First-principles data

r²SCAN gives rhenium replacing silicon in beta-SiC (q = +1, spin state 2S = 2) an on-site force constant of Re (in any direction) of 28.9 eV/Å².